Computed values

With r2SCAN+rVV10, we obtain for tetragonal ordered SnTe$_{0.2}$Se$_{0.8}$ in I4, #79 a bulk modulus divided by modulus of rigidity of 2.94, a v$_l$ of 3.06 km/s, a shear sound velocity of 1.48 km/s, a mean sound velocity v$_m$ of 1.66 km/s, a θ$_D$ of 163 K and a minimum lattice thermal conductivity κ$_{min}$ of 0.36 W m-1 K-1.

Calculations on orthorhombic digallium pentatelluride (Ga$_2$Te$_5$) in Cmc2$_1$, #36 with r2SCAN+rVV10 yield a bulk modulus divided by modulus of rigidity of 1.62, a v$_l$ of 2.55 km/s, a shear sound velocity of 1.48 km/s, a mean sound velocity v$_m$ of 1.65 km/s, a θ$_D$ of 154 K and a minimum lattice thermal conductivity κ$_{min}$ of 0.30 W m-1 K-1.

Calculations on orthorhombic europium rhodium boride (Eu$_3$Rh$_8$B$_6$) in Fmmm, #69 with r2SCAN meta-GGA (remark: metallic, and in good metals electrons carry most of the heat) yield a bulk modulus divided by modulus of rigidity of 1.90, a v$_l$ of 5.72 km/s, a shear sound velocity of 3.18 km/s, a mean sound velocity v$_m$ of 3.54 km/s, a θ$_D$ of 440 K and a minimum lattice thermal conductivity κ$_{min}$ of 1.2 W m-1 K-1.

Calculations on Cu2MnSbS4 in I-42m with r2SCAN meta-GGA (remark: metallic, and in good metals electrons carry most of the heat) yield a bulk modulus divided by modulus of rigidity of 10.8, a v$_l$ of 4.15 km/s, a shear sound velocity of 1.19 km/s, a mean sound velocity v$_m$ of 1.36 km/s, a θ$_D$ of 147 K and a minimum lattice thermal conductivity κ$_{min}$ of 0.48 W m-1 K-1.